Computed values

Ta$_4$WNb in P4/mmm was studied in MS-PBEl, where its near-Fermi-level density of states (DOS, window half-width ≈ 0.2 eV) equals 1.137 states/eV per atom.

Within WC, Si$_4$C$_3$Ge in P-43m is found to have a near-Fermi-level density of states (DOS, window half-width ≈ 0.2 eV) of 0.146 states/eV per atom.

AgSb3 in R-3m was studied in r2SCAN meta-GGA, where its near-Fermi-level density of states (DOS, window half-width ≈ 0.2 eV) equals 0.497 states/eV per atom and its avg. Fermi velocity v$_F$ equals 10.05 10⁵ m/s.

PbSi$_3$Ge$_4$ in R3m (under biaxial strain of -2.25% in the (0001) plane) was studied in rev-vdW-DF2, where its near-Fermi-level density of states (DOS, window half-width ≈ 0.2 eV) equals 0.185 states/eV per atom, its ΔE vs. the undeformed cell equals 10.61 meV/atom and its average of the two in-plane principal stresses (tension taken as positive) equals -2.804 GPa.